Compound & Space group & Theory & Remark & Hole conductivity effective mass (directional harmonic mean) [mₑ] \\
\hline
Au2SnS2Se & Cmc21 & r²SCAN & - & 1.079 \\
NaCsS & No. 166 & mBEEF & doubtful & 4.459 \\